Calculated properties

Compound  Symmetry  System  Method  Remark  Lowest optical phonon at the zone centre (negative if imaginary) [cm⁻¹]
Pt6Cu3AlIn2  C2/m, No. 12  -  r2SCAN  -  58.12
HfNb3N2  P4mm, No. 99  -  HSE06  -  117.0
Ti2BiSb3  Fmm2  -  PET-OMAD-S (machine-learned potential)  -  78.88
NbCoSi  F-43m, No. 216  -  LDA  -  298.3
TiFeNiGa  F-43m  -  PET-OMat-S (machine-learned potential)  not the ground state  200.1
Y6Ga3O2  I4/mmm, No. 139  -  PBEsol  -  55.98
C14H9I  Pnma, No. 62  at 6 GPa  rVV10  -  20.36
CrTi5HfN7  R3m, No. 160  -  PET-OMat-S (machine-learned potential)  -  79.48
V4GaC2As  P-6m2, No. 187  -  PBEsol  -  109.1
C8H7BrO2Ru  P-1  at 4 GPa  r2SCAN+D3(BJ)  -  58.60
V5Mn4Cu  P4/mmm, No. 123  -  MACE-MPA-0 (machine-learned potential)  -  66.33
Mn2CrGeS6  R3, No. 146  -  PBEsol  -  130.4